Simulation summary

HISS predicts that the (010) surface of Cs2BaI4 (space group C2/m) (10.2 Å film) has an electron affinity of 1.84 eV.